Calculated properties

GGA-PBEsol run on cubic La2Zr2O7 (lanthanum zirconate) (Fd-3m) (remark: doubtful) finished: harmonic average of the effective mass of holes over crystal directions = 0.801 m0
GGA-PBE run on orthorhombic CaSrGe (Pnma), constrained to the SrCaSn lattice (remark: doubtful: the gap is so narrow that the bands may be inverted) finished: harmonic average of the effective mass of holes over crystal directions = 0.292 m0
GGA-PBEsol run on NZP-type Ti4CaP6O24, +1.5% [0001] uniaxial strain (remark: doubtful) finished: harmonic average of the effective mass of holes over crystal directions = 6.088 m0
GGA-PBEsol run on orthorhombic tridymite (silica) (C222_1), ε = +4.5% along [010], all other strain components zero (remark: doubtful) finished: harmonic average of the effective mass of holes over crystal directions = 2.262 m0